Simulation summary

When LaMg₃₄B₇₀ (space group P6/m, No. 175) is calculated with DFT-r2SCAN, the magnetic moment is 0.0 μB per atom.
When SrPbW₂O₈ (space group I-4, No. 82) is calculated with DFT-r2SCAN, the magnetic moment is 0.0 μB per atom.
We ran r2SCAN+rVV10 on TlSbO₂ (space group Cc, No. 9) and found that its magnetic moment is 0.0 μB per atom.
When ScMnSi (space group P-62m) is calculated with DFT-r2SCAN, the magnetic moment is 0.0 μB per atom.